When Li on Mg's site in MgAl2O4 spinel (space group Fd-3m) is calculated with hybrid DFT (HSE06) (remark: the carriers may be the host's own; a charge may not be stable; the host's gap may be too narrow; not checked against measurements), the transition level above valence band (+1/0) is 0.37 eV.
When a Si<sub>Ga</sub>-Mn<sub>Ga</sub> pair in GaN (charge +1, spin 2, about Cs symmetry, nucleus: Ga with 4 N at 1.93 to 1.95 Å, 3.23 Å from the atom with the most spin, mean of 2 alike) is calculated with r²SCAN on HSE06 geometries (remark: the isotropic part lacks core polarization; in a test radical the isotropic part was over 25% off the all-electron value), the isotropic ⁶⁹Ga hyperfine coupling a is 17.3 MHz and the axial ⁶⁹Ga hyperfine coupling b (A∥ = a + 2b) is 1.11 MHz.
We ran PBEsol ΔSCF on r²SCAN+rVV10 geometries on a Cl atom (in Cl4Si2; bonded to Si) of the adsorbed product of the step O-H* + O-Si(SiCl3)Cl2* → (O)2Si(SiCl3)Cl* + HCl (earlier: Si2Cl6 binds at O-H and loses Cl as HCl; SiCl3 = trichlorosilyl) on hydroxylated α-Al2O3(0001), with 15.3 bridging OH per nm² (coverage 0.73 per nm²) (remark: not checked against measurements; the product may have lower forms) and found that its core-level Cl 2p3/2 binding-energy shift (relative to Cl bonded to Si in gaseous Si2Cl6) is -2.87 eV.
When a silicon vacancy close to the Si(001)/Al<sub>2</sub>O<sub>3</sub> interface (8.6 Å deep on the Si side of interface 1, upper Si(001)/Al<sub>2</sub>O<sub>3</sub>, 4-fold Si-bonded site, Fermi level at the valence-band maximum of Si, relative to Si) is calculated with DFT (r2SCAN) (remark: one site in one model; not checked against measurements), the formation energy (charge -2) is 5.15 eV.
We ran RPBE on r²SCAN geometries on a recoiling O atom in InGaZnO4 (layered, Ga/Zn-ordered structure, axes b < a < c, bonded to 2 Ga and 2 Zn, 182-atom cell at 0 K, kicked about 3° off [010], 33° from pointing at a bonded neighbour, on a line that passes 0.2 Å from the O atom 3.3 Å ahead, one trajectory after a recoil of 17.2 eV) (remark: not checked against measurements; may be off, as a trajectory didn't conserve energy well; may depend on the k-points and the cell's size) and found that its potential energy over the perfect crystal's (at the trajectory's highest frame) is 12.91 eV.
When an O atom (bonded to 3 Al at 1.73 to 1.90 Å; 2.2 Å from the defect's centre; 2.4 Å into the amorphous Al2O3 from the interface) at an O vacancy (charge 0; 1.9 Å into the amorphous Al2O3 from the interface) in a stack of a-Al<sub>2</sub>O<sub>3</sub>/bixbyite In<sub>2</sub>O<sub>3</sub>(001) is calculated with r²SCAN ΔSCF on HSE06 geometries (remark: atoms' shifts narrowly missed their lab check; one small model of the interface; includes this model's interface dipole), the core-level O 1s binding-energy shift (relative to the mean line inside the bixbyite In2O3 without the defect) is 0.83 eV.
We ran RPBE//r²SCAN+rVV10 on the ligand transfer F* + AlCl(CH3)2 → Cl* + AlF(CH3)2, which hands Cl to a top Mg atom (originally bonded to 5 F) on (110) facet of MgF<sub>2</sub> (1.58 nm² surface cell) (remark: not checked against measurements) and found that its energy of the most strongly bound state found (relative to the separated reactants) is -0.86 eV.
We ran r²SCAN+rVV10 on rescaled rev-vdW-DF2 geometries on inward diffusion of O at the Co/Si-terminated CoSi2(110) surface (the most weakly bound atom of an adsorbed layer of 4.9 O atoms/nm² (4 per cell), with the others left on the surface, from its most stable site up to 2.15 Å deep to that 2.15 to 4.3 Å deep) (remark: not checked against measurements; a whole plane shifted sideways, so it may depend on the slab's size; not the effective barrier, as the route passes a lower minimum that would trap the atom) and found that its energy of the saddle point relative to the starting site (without zero-point energy) is 0.76 eV.
When the gas-phase dissociation Mo(CO)5(thf)⁺ → Mo(CO)5⁺ + THF (thf: tetrahydrofuran) is calculated with ωB97M-V//ωB97X-D3(BJ) (remark: not checked against measurements; far from the other functionals), the dissociation energy at 0 K is 2.07 eV.
We ran DD-r²SCAN on Au<sub>Zr</sub> in monoclinic ZrO<sub>2</sub> (space group P2<sub>1</sub>/c) (net spin moment: 1 μB for charge -2, 0 μB for charge -3, metastable defect configuration for charge -3) (remark: the host also self-traps holes; such values missed their lab check) and found that its emission width at 0 K (hole capture at charge -3) is 0.51 eV.
We ran harmonic transition-state theory on optB88-vdW//rev-vdW-DF2 on the reaction CHCHCCHCCH* + O* → CHCHCCHCC* + OH* on Ir(100) (remark: the same calculation in rev-vdW-DF2 missed its lab check on barriers) and found that its log10 of the forward rate constant in s⁻¹ (200 °C, per site at unit coverages) is 1.5, its log10 of the forward rate constant in s⁻¹ (300 °C, per site at unit coverages) is 3.5, its log10 of the forward rate constant in s⁻¹ (400 °C, per site at unit coverages) is 5.0 and its log10 of the backward rate constant in s⁻¹ (300 °C, per site at unit coverages) is 5.2.
We ran RPBE on an isolated Rh adatom at a close-packed step edge of Pt(100) (remark: functionals disagree on its spin) and found that its energy at the step's foot relative to the terrace is -0.116 eV.
When one N atom on free-standing single-layer 1H-MoS<sub>2</sub> bearing one top-face O-for-S substitution (saddle-point configuration for penetration) is calculated with rev-vdW-DF2 on r²SCAN+rVV10 geometries, the net spin moment is 1 μB.
We ran LAK ΔSCF on r²SCAN geometries on a hydroxyl's O at an O vacancy holding two H (charge +2) in glassy Ga<sub>2</sub>O<sub>3</sub> (remark: a learned potential made the glass; without the cell's charged background, about 0.2 eV higher per unit of positive charge) and found that its core-level O 1s binding-energy shift (relative to its element's mean in the defect-free film, mean over 8 sites) is 1.51 eV, its core-level O 1s binding-energy shift (relative to its element's mean in the defect-free film, lowest of 8 sites) is 0.81 eV and its core-level O 1s binding-energy shift (relative to its element's mean in the defect-free film, highest of 8 sites) is 2.17 eV.
When polar orthorhombic (Pca21) Hf0.5Zr0.5O2 with Se on 1.56% of the anion sites (stress-free, one quasi-random Hf16Zr16O63Se cell, single domain, axis 1 the long one and 3 along the polarization as counted from fluorite) is calculated with hybrid DFT (HSE06) (remark: not checked against measurements), the piezoelectric constant d33 is -1.7 pm/V, the piezoelectric constant d31 is -4.1 pm/V, the piezoelectric constant d32 is -1.7 pm/V, the piezoelectric constant d15 is -2.7 pm/V, the piezoelectric constant d24 is 6.6 pm/V and the piezoelectric constant d33,f of a clamped film (along c) is -3.40 pm/V.
We ran collision-limit rate theory on ωB97M-V//ωB97X-D3(BJ) on the ligand-exchange pathway from TaH<sub>3</sub>Cl<sub>2</sub> + BH<sub>3</sub> to TaH<sub>4</sub>Cl + BH<sub>2</sub>Cl in the gas phase (remark: not checked against measurements; no saddle was found, and the real rate may be far lower; the pair may be trapped as a complex) and found that its log10 of an upper bound on the rate constant in cm³ molecule⁻¹ s⁻¹ (100 °C, high-pressure limit) is -23.0, its log10 of an upper bound on the rate constant in cm³ molecule⁻¹ s⁻¹ (200 °C, high-pressure limit) is -19.8, its log10 of an upper bound on the rate constant in cm³ molecule⁻¹ s⁻¹ (300 °C, high-pressure limit) is -17.8 and its log10 of an upper bound on the rate constant in cm³ molecule⁻¹ s⁻¹ (400 °C, high-pressure limit) is -16.3.